Calculated properties

Within detailed balance with unit sticking on r2SCAN+rVV10//rev-vdW-DF2, AlH3(N(CH3)3) adsorbed on Al-terminated RuAl(100) (remark: the same calculation in rev-vdW-DF2 missed its lab check on binding energies) is found to have a log10(k_des/s⁻¹) at 200 °C of -5.8, a log10(k_des/s⁻¹) at 300 °C of -1.6 and a log10(k_des/s⁻¹) at 400 °C of 1.3.

Within PBEsol, a vacant Ag lattice site at the 1/2⟨110⟩ pure edge dislocation in Ag (No. 225) (Burgers vector 1/2⟨110⟩, line along ⟨112⟩, glide plane (111), one defect per 9.9 Å of line) is found to have a distance r from the core center, most stable site of 6.4 Å and an excess Voronoi volume of the lowest-energy site, evaluated in the undecorated dislocation core of -2.0 %.

Within r2SCAN-D4/SMD//B3LYP-D4, the aqueous cleavage of the Si-O bond of Si(OH)3-OHf(OH)3 (a cluster model of a silicate of Hf) by HF2⁻ (3 further explicit waters, etchant at 1 mol/L, associative path) (remark: this method missed its lab check; the change with temperature is unreliable; the metal has fewer neighbors than in many solids, so may react far more easily than its film; the metal may hold too few waters; forms with a further bridge, which can be much lower, were left out) is found to have a log10 of the per-bond transition state theory rate in s⁻¹ at 80 °C in 1 M etchant of 4.1.

An O atom (bonded to 4 In at 2.18 to 2.22 Å) in glassy In2O3 (defect-free, quenched sample 1) was studied in r2SCAN (remark: such values missed their lab check; a learned potential made the glass; the sign means little, as η is near 1), where its nuclear quadrupole coupling constant C_Q of ¹⁷O equals -1.75 MHz and its η (EFG) equals 0.99.

the WCl4(C2H4) + Cl⁻ channel of DEA to gaseous WCl5(C2H4) was studied in B2GP-PLYP-D3(BJ)//ωB97X-D3(BJ) (remark: not checked against measurements; a ground state's spin is unsure), where its Eth (thermochemical, 0 K) equals -0.98 eV.

the elementary step Ir(CH3C(O)CC(CH3)O)(ads) → Ir(ads) + CH3C(O)CC(CH3)O(ads) on the Ir(111) surface was studied in rev-vdW-DF2 (remark: this method puts whole depositions too far uphill), where its ΔEr (each adsorbed species calculated separately) equals 0.32 eV.

gaseous Ti(OH)4⁺ (doublet, cation of: tetrahydroxotitanium) was studied in ωB97X-D3(BJ), where its Hirshfeld charge q(Ti) equals 0.83 e, its min. Hirshfeld charge, single OH ligand equals -0.05 e, its maximum Hirshfeld charge among the hydroxo ligands equals 0.32 e, its net Hirshfeld spin population at the Ti site equals -0.01, its min ρ_spin(OH ligand, Hirshfeld) equals 0.00 and its highest Hirshfeld fragment spin population among the hydroxido ligands equals 0.94.

Within DD-r2SCAN, Si-site Al in alpha-quartz SiO2 (net spin 2 μB at charge +1 and 1 μB at charge 0) is found to have a charge-state transition level (0/+) referenced to the VBM of 1.86 eV and a charge-state transition level (0/+) under the CBM of 8.73 eV.